First-principles data

GaAlN$_{2}$ [No. 160] ((0001) plane strained biaxially by +0.8%) was studied in DFT (r2SCAN), where its reciprocal of the direction-averaged inverse hole effective mass equals 0.569 mₑ, its strain energy equals 2.025 meV/atom and its ⟨σ$_{∥}$⟩ (tension positive) equals 3.884 GPa.
Rb$_{4}$ICl$_{3}$ [No. 221] was studied in revPBE, where its reciprocal of the direction-averaged inverse hole effective mass equals 1.277 mₑ.
Within DFT-PBE, 3C-SiC [F-43m] (+2% uniaxial strain along [110], other dimensions held) is found to have a reciprocal of the direction-averaged inverse hole effective mass of 0.501 mₑ. When unstrained SiC (3C, F-43m) is measured, the hole mass is 0.45 m_e.
B1 LiBr was studied in DFT (r2SCAN), where its reciprocal of the direction-averaged inverse hole effective mass equals 0.917 mₑ.
Within DFT (r2SCAN), vacancy-ordered double perovskite Cs$_{2}$SnCl$_{6}$ ((001) plane strained biaxially by -1%) (remark: doubtful) is found to have a reciprocal of the direction-averaged inverse hole effective mass of 1.766 mₑ.
zinc blende BP [No. 216] (P = 2 GPa) was studied in PBE+D4, where its reciprocal of the direction-averaged inverse hole effective mass equals 0.284 mₑ.
Within DFT-PBE, sphalerite-type CdTe (P = 2 GPa) is found to have a reciprocal of the direction-averaged inverse hole effective mass of 0.156 mₑ. When CdTe (F-43m) at ambient pressure is measured, the hole mass is 0.72 m_e.
Within PBEsol+SOC, cassiterite (SnO$_{2}$) ((001) plane strained biaxially by -1%) is found to have a reciprocal of the direction-averaged inverse hole effective mass of 1.362 mₑ.